DFT results

compound, case, method, remark, "log10 of the site-normalised net rate (s⁻¹) at 150 °C, parallel reactions not considered", "log10 of the site-normalised net rate (s⁻¹) at 250 °C, parallel reactions not considered", "log10 of the site-normalised net rate (s⁻¹) at 350 °C, parallel reactions not considered"
bare Cu(111) surface, "reaction HfCp(OMe)3 → Hf(OMe)3* + C5H5* (HfCp(OMe)3 = (cyclopentadienyl)trimethoxohafnium) at a full inhibitor layer of aniline (bound by aniline → C6H6N* + ½ H2; 5.4 per nm²), less one molecule per cell,, surface cell area 1.48 nm², p = 10 Pa", transition-state theory on rev-vdW-DF2//r2SCAN+rVV10, "not checked against measurements; from a constrained structure, not a true saddle; the product can fall back, so it assumes a further step that takes 1 s; the top may be a constrained point on the way into the layer; with estimated vibrations", -23.7, -21.8, -20.4